First-principles data

triclinic ordered In₀.₂₅Ga₀.₂₅Al₀.₅Sb in No. 1, Cm-type order, 54% pairs of dissimilar atoms
functional: PET-OMat-S (machine-learned potential)
ΔE relative to the Cm ordered structure (46% unlike pairs): 0.716 meV/atom

triclinic ordered GaP₀.₂₅As₀.₂₅Sb₀.₅ in No. 1, Cm-type order, 54% pairs of dissimilar atoms
functional: DFT-PBE
ΔE relative to the Cm ordered structure (46% unlike pairs): -21.19 meV/atom

triclinic ordered HgS₀.₅Se₀.₂₅Te₀.₂₅ in No. 1, Cm-type order, 54% pairs of dissimilar atoms
functional: DFT-PBEsol
ΔE relative to the Cm ordered structure (46% unlike pairs): -8.828 meV/atom

CdHgZn2S4 in P1, Cm order with 54% unlike pairs
functional: Stillinger-Weber (force field)
ΔE relative to the Cm ordered structure (46% unlike pairs): -9.336 meV/atom

triclinic ordered In₀.₅Ga₀.₂₅Al₀.₂₅P in No. 1, P1-type order, 50% pairs of dissimilar atoms
functional: DFT-HSE06
remark: doubtful: it includes the strain energy of another functional's geometry
ΔE relative to the Cm ordered structure (46% unlike pairs): -8.520 meV/atom

monoclinic ordered SnS₀.₇₅Se₁.₂₅ in No. 8, Cm-type order, 33% pairs of dissimilar atoms
functional: HSEsol
remark: doubtful: it includes the strain energy of another functional's geometry
ΔE relative to the Cm ordered structure (46% unlike pairs): 2.428 meV/atom